| Crystal | Space group | System | Functional | Result |
|---|---|---|---|---|
| Cs3K3Pd2PtC6 | #5 | temperature: 300 | DFT-r2SCAN | phonon thermal conductivity κph in the direction where it is highest, from the Boltzmann equation with r2SCAN at room temperature 2.50 W/(m K); isotope-pure κph at room temperature, averaged over directions (BTE, r2SCAN) 1.77 W/(m K); τ_4ph⁻¹/τ_tot⁻¹ for heat-carrying modes (r2SCAN-BTE, T = 300 K) 19.7 %; phonon MFP at 50% of cumulative κL at room temperature from the Boltzmann transport equation with r2SCAN 7.1 nm; κph,a (300 K, r2SCAN BTE) 2.31 W/(m K); lattice contribution to the thermal conductivity along b at room temperature (Boltzmann transport, r2SCAN meta-GGA) 2.50 W/(m K) |
| Ag4MoO4 | I-4 | - | an optimally tuned hybrid (PBE-based) | short-range HFX fraction αSR (tuned) 23.5 %; Wannier function spread (tuning orbital) 4.81 Å² |